DFT results

trigonal Bi4SnTe7 in P-3m1 by vdW-DF3-opt2 => net magnetic moment μ 0.0 μB per atom
monoclinic Cu2VO3(AsO4) in Cm, (001) face by r2SCAN+U+rVV10 (remark: may be polar) => E_surf 0.8 J m-2
rhombohedral Ti4GaC2 in R-3m by DFT-r2SCAN => net magnetic moment μ 0.0 μB per atom
orthorhombic Hf4CN in Imma by DFT-r2SCAN => V/N 16 A^3/atom
orthorhombic Ba5Ga4Se10 in Fmm2 by DFT-r2SCAN => K_0 34 GPa
monoclinic fergusonite-type HoNbO4, (010) face by DFT-r2SCAN (remark: 4f levels left out) => IP 7.8 eV
monoclinic Mg2PN3 in Cc by r2SCAN+U, scaled to measurement => E_em(Mn²⁺) from r²SCAN+U 1.85 eV
MgRuSb in P4/nmm, (001) surface by r2SCAN+rVV10 => vacuum work function 3.3 eV
monoclinic CuHg2InSe4 in Cm by DFT-r2SCAN => net magnetic moment μ 0.0 μB per atom
monoclinic Y2O2(O2) in C2/m by DFT-HSE06 => theoretical E_g^dir 5.91 eV
rhombohedral Ba2PtCu in R3m by DFT-r2SCAN => V/N 37 A^3/atom
Nb4ZnSi in P4/mcc, (310) surface by DFT-r2SCAN => vacuum work function 3.9 eV
NbGaSi in Cmcm by DFT-r2SCAN => net magnetic moment μ 0.0 μB per atom
triclinic Ba8Sr7Bi8In8RhO48 in P1, (1-11) face by DFT-r2SCAN => E_surf 0.9 J m-2
Ba3Nd4O9 in Cc, (11-1) surface by DFT-r2SCAN => E_surf 0.8 J m-2
monoclinic Sb2PSe2 in C2/m by r2SCAN+D4 => equilibrium crystal shape (ECS) elongation 1.1, flatness of the equilibrium crystal habit 1.81, percentage area of the main crystallographic form in the equilibrium habit 41 %, weighted surface energy of the Wulff shape 0.36 J m-2, E_f of a 5 nm nanoparticle -0.083 eV/atom, Wulff crystal sphericity 0.86